## low-density a-InGaZnO4 model with ρ = 5.24 g·cm⁻³, O atom (neighbours Ga at 1.77 Å (which has 4 O), Zn at 1.96 Å (4 O), Zn at 1.99 Å (4 O); 3.01 Å from the defect) at an O vacancy holding one H (charge -1; as H on metal; the missing O was bonded to 2 Ga and 1 Zn; nearest metals Ga at 1.8 Å, Zn at 2.0 Å, Ga at 2.8 Å, Zn at 3.1 Å and Zn at 3.6 Å)
LAK on r2SCAN geometries results
remark: such values missed their lab check; a learned potential made the glass; it may ionize in a larger cell; metals trap two of the electrons, and in HSE06 such forms are almost never as stable as charge +1
¹⁷O quadrupolar coupling constant C_Q: -4.43 MHz
quadrupolar asymmetry: 0.89